Li2AgSn2 (space group I41/amd) | r²SCAN | E_form: -0.3 eV/atom